First-principles data

Rh(100) with one top-layer Rh atom replaced by Mo / r2SCAN+rVV10 on rescaled rev-vdW-DF2 geometries (remark: the same calculation in rev-vdW-DF2 missed its lab check on pure metals) / substitution energy of Mo for Rh relative to bulk Mo and bulk Rh -0.26 eV / segregation energy relative to the equivalent site 3.7 Å below the surface (negative if this site is favored) 0.54 eV
Hf_Al in RuAl(100) (Al termination, depth 5.8 Å) / RPBE on rescaled rev-vdW-DF2 geometries (remark: the same calculation in rev-vdW-DF2 missed its lab check on pure metals) / substitution energy of Hf for Al relative to bulk Hf and bulk Al -0.38 eV
Mo(100) with one Mo atom 4.6 Å below the surface replaced by F, F relaxes off the site / RPBE on rescaled rev-vdW-DF2 geometries (remark: the same calculation in rev-vdW-DF2 missed its lab check on pure metals) / E_sub (F from HF(g) − ½H₂(g), Mo to Mo(s)) 4.42 eV
Pt_Ir in IrAl(110) (Al/Ir-terminated, site depth 2.3 Å) / BEEF-vdW on rescaled rev-vdW-DF2 geometries (remark: the same calculation in rev-vdW-DF2 missed its lab check on pure metals) / substitution energy of Pt for Ir relative to bulk Pt and bulk Ir -0.06 eV / segregation energy relative to the equivalent site 4.4 Å below the surface (negative if this site is favored) -0.32 eV
Ru(0001) with one Ru atom 4.2 Å below the surface replaced by Sb / rev-vdW-DF2 (remark: this method missed its lab check on pure metals) / formation energy of substitutional Sb at the Ru site relative to SbH₃(g) − 3/2 H₂(g) and Ru(s) -0.44 eV
Si-terminated C54 TiSi₂(111) slab with Sb substituted at one Si site 4.4 Å below the surface, axes a < b < c / rev-vdW-DF2 (remark: this method missed its lab check on pure metals; the clean surface is partly reconstructed) / formation energy of substitutional Sb at the Si site relative to SbH₃(g) − 3/2 H₂(g) and Si(s) -0.29 eV
Ag in place of one Ni atom 0.5 Å below the Ni/Si-terminated NiSi(111) surface, axes b < a < c / rev-vdW-DF2 (remark: this method missed its lab check on pure metals) / formation energy of substitutional Ag on the Ni site, referenced to solid Ag and ferromagnetic solid Ni 0.98 eV / segregation energy relative to the equivalent site 4.0 Å below the surface (negative if this site is favored) -1.32 eV
substitutional As at a top-layer Si site of the Si-terminated CoSi₂(111) surface / rev-vdW-DF2 (remark: this method missed its lab check on pure metals; the thin clean slab is slightly more stable with its upper planes slid) / formation energy of substitutional As at the Si site relative to AsH₃(g) − 3/2 H₂(g) and Si(s) -1.33 eV / segregation energy relative to the equivalent site 6.1 Å below the surface (negative if this site is favored) -1.29 eV